## clean (001) face of HfO2 in the monoclinic phase, surface Hf atom (bonded to 6 O, and to O of the adsorbate; 1.0 Å below the adsorbate-free surface's top heavy atom) beside reacted Si(OEt)4 (split into C6H15O3Si (on Hf and O) and C2H5O (on Hf)), coverage 0.95 per nm²
HSE06 ΔSCF on r²SCAN+rVV10 geometries results
remark: its lab check passed, but had no case like this; the surface is metastable, as it has a lower form; other products may be lower; less sure for a transition metal in a compound
core-level Hf 4f7/2 binding-energy shift (relative to the substrate's own line): -0.16 eV